Computed values

| formula | symmetry | functional | result |
|---|---|---|---|
| Bi2CaIr | P4/nmm, tetragonal | r2SCAN+rVV10 | volume 25 Å³/atom |
| C6H16I2N2Pt | C2/c, monoclinic | r2SCAN+rVV10 | calculated band gap 2.6 eV |